According to PBE0-D3(BJ)/SMD//B3LYP-D4, the aqueous cleavage of the B-N bond of B(OH)2-NHBH2 (a cluster model of boron nitride) by HF (3 extra explicit H2O, [etchant] = 1 M, associative pathway) (remark: this method missed its lab check) has a largest free energy barrier at 25 °C measured from the reactants or any preceding minimum of 63.9 kJ mol⁻¹ and a log10 of the Eyring rate constant per bond (s⁻¹) at 25 °C and 1 M etchant of 1.6.

At the r2SCAN-D4/SMD//B3LYP-D4 level, the wet-etch step in which aqueous OH⁻ cleaves the SiC or SiCO model cluster Si(OH)₃-CH₂SiH₃ at the Si-C bond (2 extra explicit H2O, [etchant] = 1 M, associative pathway) (remark: this method missed its lab check) shows a largest free energy barrier at 25 °C measured from the reactants or any preceding minimum of 97.5 kJ mol⁻¹ and a log10 of the Eyring rate constant per bond (s⁻¹) at 25 °C and 1 M etchant of -4.3.

At the ωB97M-V/C-PCM//B3LYP-D4 level, the aqueous etch step in which HF plus H₃O⁺ breaks the Ge-O bond of GeH₃-OH (3 additional explicit water molecules, 1 M preassociated etchant, associative pathway) (remark: this method missed its lab check; rough, as its top isn't a saddle) shows a largest free energy barrier at 25 °C measured from the reactants or any preceding minimum of 20.0 kJ mol⁻¹ and a log10 of the Eyring rate constant per bond (s⁻¹) at 25 °C and 1 M preassociated etchant of 9.3.

At the PBE0-D3(BJ)/SMD//B3LYP-D4 level, Si-Si bond cleavage in Si(SiH₃)F₂-SiH₃ (a cluster model of silicon) by HF in aqueous solution (4 extra explicit H2O, [etchant] = 1 M, associative pathway) (remark: this method missed its lab check) shows a largest free energy barrier at 25 °C measured from the reactants or any preceding minimum of 74.4 kJ mol⁻¹ and a log10 of the Eyring rate constant per bond (s⁻¹) at 25 °C and 1 M etchant of -0.2.

According to ωB97M-V/C-PCM//B3LYP-D4, the aqueous oxidation of the Ge-H bond of GeH(GeH3)2-H (a cluster model of germanium) by H2O2 with HF (3 further explicit waters, etchant at 1 mol/L, its parts already together, one-step oxidation) (remark: this method missed its lab check; B3LYP-D4 and ωB97M-V disagree, so the saddle may be misplaced; probably too high, as this functional overestimates saddles with a long O-O bond; ωB97M-V's barriers for Ge and SiGe are far above those from measured etch rates) has a largest free energy barrier at 25 °C measured from the reactants or any preceding minimum of 163.3 kJ mol⁻¹ and a log10 of the Eyring rate constant per bond (s⁻¹) at 25 °C and 1 M preassociated etchant of -15.8.

At the ωB97M-V/C-PCM//B3LYP-D4 level, the hydrolysis of the Si–O bond in SiH₂(OSiH₃)–OSiH₃ (hydrogen silsesquioxane cluster model) in water (pure water, 3 explicit water molecules added, via the associative pathway) (remark: this method missed its lab check) shows a largest free energy barrier at 25 °C measured from the reactants or any preceding minimum of 83.5 kJ mol⁻¹ and a decadic logarithm of the Eyring–Polanyi rate per bond in s⁻¹ at 25 °C in neat water of -1.8.

According to r2SCAN-D4/SMD//B3LYP-D4, the rupture of the Si–N linkage of Si(NH₂)₃–N(SiH₃)₂ (a molecular model of silicon nitride) on reaction with the F⁻ ion in water (3 extra explicit H2O, [etchant] = 1 M, associative pathway) (remark: this method missed its lab check; ωB97M-V's Si-N barriers are far below those from measured etch rates) has a largest free energy barrier at 25 °C measured from the reactants or any preceding minimum of 73.4 kJ mol⁻¹ and a log10 of the Eyring rate constant per bond (s⁻¹) at 25 °C and 1 M etchant of -0.1.

According to r2SCAN-D4/SMD//B3LYP-D4, Si–Si backbond cleavage by aqueous OH⁻ at Si(OH)-Si in the H-terminated Si9 dimer cluster model of Si(100) (3 extra explicit H2O, [etchant] = 1 M, associative pathway) (remark: this method missed its lab check) has a largest free energy barrier at 25 °C measured from the reactants or any preceding minimum of 57.0 kJ mol⁻¹ and a log10 of the Eyring rate constant per bond (s⁻¹) at 25 °C and 1 M etchant of 2.8.